First-principles data

DFT-HSE06 run on Fe4Co3, (001) surface slab, roughly 10 Å in thickness, a {100} face of the cubic parent, outermost iron substituted with manganese finished: magnetic moment = 2.7 μB/atom